The initial uptake of HfCl4 after the inhibitor butylphosphonic acid (100 Pa; a layer with a one-molecule gap in each cell wherever it stays) on H-passivated Si(100)-2×1 surface (one H per dimer atom) relative to amorphous SiO₂ with 4.1 OH groups per nm² (precursor at 10 Pa) was studied in transition-state theory on r²SCAN+rVV10 (no better than guessing on published processes) (remark: this method missed its lab check on sticking probabilities; first steps on ideal surfaces, not a film's selectivity; one patch of a glass that a learned potential made; the limits are for a further step that takes 1 s or no time; the slab has a lower form; this approach missed its lab check on selectivity; uptake on SiO2 may be too high), where its lower limit of log10 of the uptake rate on H-terminated Si over that on SiO2 (150 °C) equals -20.1, its lower limit of log10 of the uptake rate on H-terminated Si over that on SiO2 (250 °C) equals -17.1, its lower limit of log10 of the uptake rate on H-terminated Si over that on SiO2 (350 °C) equals -15.0, its upper limit of log10 of the uptake rate on H-terminated Si over that on SiO2 (150 °C) equals -13.7, its upper limit of log10 of the uptake rate on H-terminated Si over that on SiO2 (250 °C) equals -11.9 and its upper limit of log10 of the uptake rate on H-terminated Si over that on SiO2 (350 °C) equals -10.7.